DFT results

LC-ωPBE-D3(BJ)/SMD//B3LYP-D4 run on aqueous cleavage of the Si-B bond of Si(OH)3-BH3⁻ (a cluster model of boron-doped silicon) by OH⁻, 3 further explicit waters, etchant at 1 mol/L, an alternative to the lowest path found, dissociative path (remark: this method missed its lab check; continuum solvation is poor at so high a charge) finished: Gibbs energy of activation at 25 °C taken as the largest increase from the reactants or any preceding minimum = 160.6 kJ/mol
PBE0-D3(BJ)/SMD//B3LYP-D4 with no outer waters run on aqueous equilibrium [NbF6]⁻ + F⁻ ⇌ [NbF7]²⁻ (remark: the same calculation in ωB97M-V/SMD missed its lab check; the method's mean absolute error on like measurements is 8.8 log units) finished: binding constant expressed as log10 K at 25 °C = 6.6
RPBE//r2SCAN+rVV10 run on amorphous HfF₄, reaction Hf* + 4 F* + 3 H2(g) → Hf vacancy + HfH3F(g) + 3 HF(g) at a top Hf atom (originally bonded to 6 F), simulation cell with a 1.39 nm² cross-section parallel to the surface (remark: r2SCAN+rVV10 missed its lab check on which materials etch; one site of one small amorphous model) finished: overall energy of reaction per atom etched = 7.19 eV
B2GP-PLYP-D3(BJ)//ωB97X-D3(BJ) run on electron-impact dissociative attachment of PFCl gas forming PCl and F⁻ (remark: not checked against measurements) finished: thermochemical onset at 0 K = 1.42 eV
r2SCAN ΔSCF run on amorphous Al₂O₃ MIM capacitor with Ru(0001) electrodes, O atom (bonded to 2 Al at 1.76 to 1.79 Å and 1 Ru at 2.12 Å; 2.2 Å into the amorphous Al2O3 from the electrode's outer plane) in a stack (remark: atoms' shifts narrowly missed their lab check; one small model of the interface; the stack has a lower, rebuilt form; the shift's zero is unsure by a few tenths of an eV) finished: ΔBE(O 1s) vs. the mean in amorphous Al₂O₃ at 3–5.5 Å from the metal = -1.26 eV
ωB97M-V/C-PCM//B3LYP-D4 run on oxidation of the In–P bond in the InP cluster model In(OH)₂(H₂O)-PH₂ by HO₂⁻ in water, extra explicit H2O: 3, etchant: 1 mol/L, reaction type: multistep oxidation (remark: this method missed its lab check; B3LYP-D4 and ωB97M-V disagree, so the saddle may be misplaced; probably too high, as this functional overestimates saddles with a long O-O bond; the metal has fewer neighbors than in many solids, so may react far more easily than its film; the metal may hold too few waters; ωB97M-V's barriers on metals are below measured ones) finished: Gibbs energy of activation at 25 °C taken as the largest increase from the reactants or any preceding minimum = 120.0 kJ/mol, log10 of the per-bond transition state theory rate in s⁻¹ at 25 °C in 1 M etchant = -8.2
transition-state theory on r2SCAN+rVV10 run on amorphous Si3N4 with 4.3 NH2 and 4.3 NH per nm², pinacolborane adsorbed, 1.16 nm² cell (remark: not checked against measurements; one patch of a glass that a learned potential made; the slab has a lower form) finished: Arrhenius activation energy of molecular desorption at 250 °C = 0.83 eV, log10 of the pre-exponential for desorption of the adsorbed molecule without reaction, in s⁻¹, at 250 °C = 18.3, 150 °C rate constant for desorption as the intact molecule, as log10(k/s⁻¹) = 8.4, 250 °C rate constant for desorption as the intact molecule, as log10(k/s⁻¹) = 10.3, 350 °C rate constant for desorption as the intact molecule, as log10(k/s⁻¹) = 11.6, 450 °C rate constant for desorption as the intact molecule, as log10(k/s⁻¹) = 12.5
LAK + Boltzmann transport with a constant mean free path run on BaGaGe (P6₃/mmc), at the r2SCAN equilibrium geometry (remark: not checked against measurements) finished: transverse Lorentz-force magnetoresistance Δρ/ρ (mean over three axes, B × MFP = 100 T nm) = 0.78 %, transverse Lorentz-force magnetoresistance Δρ/ρ (mean over three axes, B × MFP = 1000 T nm) = 32 %, relative resistivity change from orbital motion in a longitudinal magnetic field, averaged over three axes at Bℓ = 100 T nm = 0.15 %, relative resistivity change from orbital motion in a longitudinal magnetic field, averaged over three axes at Bℓ = 1000 T nm = 6.4 %
rev-vdW-DF2 run on MoI₂ adsorbed on Mo(110) with an N precoverage of 10.7 nm⁻², 1.12 nm² of surface per periodic cell (remark: this method missed its lab check on clean surfaces; the surface itself rearranges; the layer has a lower arrangement that the search missed) finished: formation energy referenced to solid Mo and gas-phase HI and H₂ = -3.30 eV
r2SCAN run on oxygen vacancy with 2 incorporated fluorine atoms near the interface of amorphous HfO₂ on amorphous In₂O₃, 0.6 Å from interface 1 on the amorphous In₂O₃ side (remark: one site in one model; shallow levels aren't counted) finished: q(EF = E_VBM), a-In₂O₃ = 1 e, defect charge state with the Fermi level at the conduction band edge of amorphous In₂O₃ = 0.00 e
PBEsol (partly with r2SCAN force constants) + T-matrix and Boltzmann transport run on monoclinic HfO₂, S dopant on an O site (SO), 3-fold coordinated O site, q = 0, S off-center after relaxation, defect density 1e20 cm⁻³, orientational average (remark: the same calculation in r2SCAN missed its lab check; the host's anharmonic force constants fit less well than usual) finished: κph at T = 200 K = 17.0 W/(m K), κph at T = 400 K = 8.51 W/(m K), κph at T = 600 K = 5.89 W/(m K)
PBEsol + Boltzmann transport run on atomically smooth, adsorbate-free Si-terminated NiSi(100) with the MnP structure, (Si) subsurface layer 0.73 Å below the top layer as cut, p(1×1) cell (remark: the same calculation in r2SCAN missed its lab check on pure metals) finished: diffuse scattering fraction 1 - p (0 for specular scattering) = 0.323, ⟨Δρ·d⟩ per surface, average over current directions, thick film = 7.53 μΩ cm nm, surface-scattering contribution to the resistivity–thickness product per surface, thick-film limit, current along [010] = 9.69 μΩ cm nm, surface-scattering contribution to the resistivity–thickness product per surface, thick-film limit, current along [001] = 5.39 μΩ cm nm, non-specularity 1 − p of electron scattering, unrelaxed geometry (0 if specular) = 0.459, (ρ − ρ_bulk)·d per surface of a thick film in the fully diffuse limit = 23.31 μΩ cm nm
r2SCAN run on wurtzite GaN (P63mc), Sb on Ga's site, charge 0, atom: N with 4 Ga at 1.89 to 2.22 Å, 2.7 Å from the defect finished: ground-state Bader charge of N = -1.63 e, Bader charge difference Δq of N (defective minus pristine crystal) = -0.02 e
HSE06 run on α-Al₂O₃ (R3̄c), S-vacancy pair (SO–VO), in the lowest-energy configuration along its migration path (remark: a rival form or path lies close; not checked against measurements) finished: lowest principal value of the force dipole tensor at defect charge q = +2, Fermi level at the top of the valence band (positive when it dilates the crystal) = 12.0 eV, middle of the three eigenvalues of the elastic dipole P, charge state q = +2, Fermi level pinned at the VBM, P > 0 for expansion = 21.2 eV, maximum eigenvalue of the elastic dipole tensor Pij for q = +2 and EF = E_VBM (positive = expansive) = 43.2 eV
rev-vdW-DF2 run on vacancy of Mo beside O on S's site in free-standing monolayer 2H-MoS2 (remark: not checked against measurements) finished: formation energy when neutral (from O2 gas, bcc Mo and α-S) = 5.47 eV
r2SCAN run on amorphous InGaZnO4 of low density (4.75 g/cm³), O atom (bonded to 1 In and 3 Zn; 3.37 Å from the defect) at an O vacancy holding one H (charge +1; as H on metal; the missing O was bonded to 3 In; nearest metals In at 1.9 Å, In at 2.1 Å, In at 2.1 Å, Zn at 3.2 Å and Zn at 3.4 Å) (remark: such values missed their lab check; a learned potential made the glass) finished: ¹⁷O quadrupolar coupling constant C_Q = 3.20 MHz, quadrupolar asymmetry = 0.29
r2SCAN on r2SCAN+rVV10 geometries run on am-SiO₂ with a surface OH concentration of 4.1 per nm², O atom (in a molecule with no bond to the surface; bonded to H and C; donating an H bond to O) of intact adsorbed tBuCOOH, adsorbed at an areal density of 0.69/nm² (remark: one small patch, and a learned potential made the glass; the surface is metastable, as it has a lower form) finished: ground-state Bader charge of O = -1.27 e, QTAIM charge of O in the presence of the core hole, including the hole's charge = -0.76 e, core-hole-induced increase in the adsorbate's Bader electron count (overestimates CT) = 0.11
B2GP-PLYP-D3(BJ)//ωB97X-D3(BJ) run on gas-phase dissociation Co(CO)(NO)(CNMe) → Co(CO)(NO) + CNMe, CNMe: methyl isocyanide (remark: not checked against measurements) finished: BDE at 0 K = 1.69 eV
ωB97M-V//ωB97X-D3(BJ) run on gaseous Ni(OH)⁻, anion of: hydroxonickel (remark: a ground state's spin is unsure) finished: ground state multiplicity M = 3
DD-RSH-CAM run on Ge, B interstitial (Bᵢ) (remark: a lower state may be missing; the guest may have taken a host atom's site; a further charge may be stable; this method missed its lab check) finished: max. stable charge state q = 1 e
optB88-vdW//rev-vdW-DF2 run on the reaction CH3C(CH2)C(CH2)(CH3)O* + O* → CH3C(CH2)(O)C(CH2)CH2* + OH* on Ru(10-11) (remark: the same calculation in rev-vdW-DF2 missed its lab check) finished: activation energy Ea (reference: reactants adsorbed separately) = 1.51 eV
RPBE on r2SCAN geometries run on graphite (0001), one impact of a neutral 30 eV Ar atom, incident along the normal, on a line that passes 0.70 Å from C at the top and 0.72 Å from C at the top, slab at 0 K, at the moment of the greatest force on the projectile (remark: not checked against measurements; one trajectory, not a mean) finished: potential energy U, with U = 0 for the slab at rest and the projectile infinitely far away = 15.62 eV
ωB97M-V//ωB97X-D3(BJ) run on gaseous Mo(MeCp)(CO)(NO), name: carbonyl(methylcyclopentadienyl)(nitrosyl)molybdenum finished: E(triplet) − E(singlet) = 0.23 eV
r2SCAN run on Zr₅Al₃C (P6₃/mcm) finished: a = 8.311 Å, unit-cell edge length c = 5.641 Å
r2SCAN ΔSCF run on ZnO, Li interstitial (Liᵢ), charge +1, atom: O with 1 Li at 1.92 Å and 4 Zn at 2.01 to 2.05 Å, 1.9 Å from the defect (remark: such values missed their lab check) finished: binding-energy shift of the O 1s photoemission peak from its position in the defect-free material = 0.58 eV, initial-state component of the oxygen 1s XPS chemical shift, referenced to the defect-free host = 0.60 eV, final-state contribution to the O 1s core-level shift relative to the perfect crystal = -0.02 eV
r2SCAN+rVV10 run on chlorine-passivated (2×1) reconstruction of the silicon (001) surface, outside the reaction site, reaction SiH2Cl2(g) → SiH2Cl* + Cl* (dissociative adsorption) at the two atoms of one dimer (bare Si and bare Si), cell cross-section 2.36 nm² parallel to the surface finished: R(Si-Si) in the transition-state geometry, new bond = 2.79 Å, d(Cl–Si) at the TS (bond formed) = 2.23 Å, TS bond length of the Si–Cl bond that is cleaved = 2.30 Å, lower bound on the TS imaginary frequency = 85 cm-1
rev-vdW-DF2 run on WO(OH)Cl₂ adsorbed on the Si-terminated (112) surface of tetragonal WSi₂ (remark: this method missed its lab check; the surface itself rearranges) finished: formation energy referenced to solid W and gas-phase HCl, H₂O and H₂ = -3.34 eV
harmonic transition-state theory on optB88-vdW//rev-vdW-DF2 run on SiCl₃N(CH₃)₂* → N(CH₃)₂* + SiCl₃* step on the Ni-terminated (100) facet of δ-Ni₂Si, indexed with b < a < c (remark: the same calculation in rev-vdW-DF2 missed its lab check on barriers; DFT didn't follow the whole path) finished: log10 of the forward rate coefficient in s⁻¹ at 200 °C = 3.5, log10 of the forward rate coefficient in s⁻¹ at 300 °C = 5.1, log10 of the forward rate coefficient in s⁻¹ at 400 °C = 6.2, log10 of the reverse rate constant in s⁻¹ at 300 °C, per site at unit coverages = 0.7, log₁₀ of the surface reaction probability per collision from the gas phase at 300 °C = -1.1
r2SCAN+rVV10 run on initially clean Ir(111) after adsorption of 11.8 F atoms per nm², simulation cell with a 0.76 nm² cross-section parallel to the surface finished: mean QTAIM (Bader) atomic charge in the starting surface, surface Ir subsequently bonded to 1 added F = -0.07 e, mean net atomic charge (Bader) after modification, surface Ir with 1 added F neighbours = 0.43 e, mean d(Ir–Ir) of intact back bonds, pre-modification, surface Ir receiving 1 added F = 2.699 Å, mean bond distance from surface Ir carrying 1 added F to its back-bonded Ir neighbors, intact bonds, after modification = 2.698 Å
rev-vdW-DF2 run on cleavage reaction Si₂H₆(a) → 2 SiH₃(a) at the Ru/Si-terminated RuSi(110) surface (structure type CsCl) (remark: it probably has a faster way to split) finished: Si–Si distance at the transition state (breaking bond) = 3.32 Å, magnitude of the TS imaginary frequency with the slab atoms held fixed = 209 cm-1, net Bader charge of the adsorbate at the transition state = 0.24 e, zero-point energy correction to the forward activation energy = -0.03 eV
RPBE//rev-vdW-DF2 run on the reaction Al(C2H5)3* + TiF4* → Al(C2H5)3F* + TiF3* on Al-terminated γ-TiAl(110) (remark: this method puts whole depositions too far uphill; may include the slab's own magnetism) finished: reaction energy with each species adsorbed separately = 0.12 eV
r2SCAN+rVV10//rev-vdW-DF2 run on HCO(a) → CH(a) + O(a) on Al₃Sc(111)-Al/Sc (remark: the same calculation in rev-vdW-DF2 missed its lab check) finished: intrinsic activation energy of the surface step, from the adsorbed reactant = 0.17 eV